DFT results

crystal	functional	calculated band gap [eV]
cubic antiperovskite K$_3$OI	HSE06	2.26